Simulation summary

crystal, symmetry, method, ρ [g/cm^3], energy above the convex hull of competing phases [meV/atom], atomization energy per atom [eV/atom]
Mn3Cd3As2Te3, Imm2, r2SCAN+rVV10, 5.55, 61, 2.95